compound & symmetry & system & theory & remark & result \\
\hline
orthorhombic B2Ni4PdPt & Amm2 & - & GGA-PBEsol & - & density of states within about 0.2 eV of the Fermi level 0.667 states/eV per atom \\
rhombohedral InMoN2 & R-3m & - & mBEEF & - & volume 13 Å³ per atom \\
monoclinic BaPb2S4Sr & P2/m & lattice fixed to that of BaSrPb2Se4 & HSE & - & calculated band gap 2.5 eV \\
orthorhombic Bi2N2OSTh4 & C222 & - & HSE & - & longest distance from N to its first shell of neighbours 2.462 Å \\
CsCl-type cesium bromide & - & -2.4% biaxial strain in (110), no Poisson relaxation & HSE & - & mean distance to the nearest neighbour 3.685 Å; shortest distance from Cs to its first shell of neighbours 3.685 Å; longest distance from Cs to its first shell of neighbours 3.746 Å \\
orthorhombic ordered Ta0.5Nb0.5Mo & Pmmm & ε_biax = -2% in the (010) plane & r²SCAN & without LO-TO splitting & top optical phonon 266 cm⁻¹ \\
rhombohedral FeHf2Mo3 & R-3m & - & GGA-PBEsol & - & volume 17 Å³ per atom \\
cubic Cr7Ge & Pm-3 & - & PET-OMat-S (machine-learned potential) & without LO-TO splitting & top optical phonon 309 cm⁻¹ \\